At the DFT-PBE level, tetragonal CaBe3O4 [I-42m, No. 121] (remark: doubtful) shows a hole mass (harmonic mean over directions) of 3.833 m_e. At the DFT-PBEsol level, α-trisilicon tetranitride [P31c, No. 159] (ε_[1-100] = +1%, uniaxial) (remark: doubtful) shows a hole mass (harmonic mean over directions) of 1.357 m_e. According to GFN1-xTB (tight binding), trigonal Mo2SSe3 [P-3m1, No. 164] (remark: doubtful: it relaxed to a cell whose proportions differ from the given one's by over 8%) has a hole mass (harmonic mean over directions) of 1.091 m_e. At the DFT-r2SCAN level, monoclinic BT2 [C2, No. 5] ((100)-plane biaxial strain: -3.6%) shows a hole mass (harmonic mean over directions) of 2.112 m_e.